Simulation summary

According to r²SCAN, orthorhombic intermetallic Y$_{2}$Ni$_{2}$In (001) (Cmmm) (half a layer of Y termination above Ni$_{2}$In) has an isotropic surface stress f (tensile positive) of 0.9 N/m. At the HSE06 level, orthorhombic gallium arsenate (011) (C222$_{1}$) (half a layer of O termination above O, from the bulk band edges) shows a CBM depth below vacuum of 5.0 eV. At the r2SCAN with HSE06 band edges level, $\mathrm{V_{Zn}}$ in tetragonal copper zinc indium selenide CuZn$_{2}$InSe$_{4}$ (I$\bar{4}$2m) (remark: further charges may be stable) shows a transition level ε(1-/2-) measured from the VBM of 0.35 eV and a transition level ε(1-/2-) measured down from the CBM of 1.08 eV. At the r2SCAN with HSE06 band edges level, O on N's site in SrWON2 (P1) (site 1a at 0.51 1.01 0.51) shows a transition level ε(1+/0) measured from the VBM of 1.40 eV and a transition level ε(1+/0) measured down from the CBM of 0.00 eV. According to HSE06, the ($\mathrm{Sn_{Hf}}$–$\mathrm{Cu_{i}}$) defect complex in monoclinic hafnium oxide (remark: some electrons of Sn_Hf–Cu_i(-3) may be the host's own; the host may rearrange around Sn_Hf–Cu_i(-3)) has a magnetic moment (q = -3) of 0 μB. According to r2SCAN+rVV10, a neutral O vacancy in antiperovskite Ba3SnO (Pm-3m) (O-rich) has an unrelaxed E$_{form}$ of 7.12 eV. At the HSE06 level, $\mathrm{Te_{i}}$ in monoclinic sodium ditellurite (C2/c) (remark: further charges may be stable) shows a transition level ε(4+/2+) measured from the VBM of 1.17 eV, a transition level ε(4+/2+) measured down from the CBM of 2.92 eV, a transition level ε(2+/0) measured from the VBM of 1.93 eV, a transition level ε(2+/0) measured down from the CBM of 2.16 eV, a transition level ε(0/2-) measured from the VBM of 2.90 eV and a transition level ε(0/2-) measured down from the CBM of 1.19 eV. At the HSE06 level, orthorhombic lanthanum indium oxide La$_{3}$InO$_{6}$ (110) (Cmc2$_{1}$) (O termination above La, from the bulk band edges) shows an ionisation energy of 5.8 eV. At the r²SCAN level, orthorhombic TiGeSi (001) (Fdd2) (half a layer of Si termination above Ge) shows an electron work function of 4.5 eV. According to PBE0, Hf vacancy in HfZrO4 (Pc) (an ordered alloy) (remark: the host may rearrange around v_Hf(-1); v_Hf can rearrange into a lower defect) has a transition level ε(1-/2-) measured from the VBM of 2.27 eV. According to r2SCAN+rVV10, a self-trapped hole in C2H10N2O6P2Zn2 (P21/c) has a polaron binding energy of 0.74 eV, a height of the level above the top of the valence band of 2.96 eV and a distortion energy E$_{dist}$ of 2.22 eV. At the r2SCAN+rVV10 level, monoclinic zirconium telluride Zr$_{5}$Te$_{8}$ (001) (C2/m) (Te termination above Te and 2 Zr and, on the other side, 2 Te termination above Zr) shows a mean specific surface energy of 0.74 J/m² and a mean surface stress (f$_{xx}$ + f$_{yy}$)/2 (tension positive) of 0.6 N/m.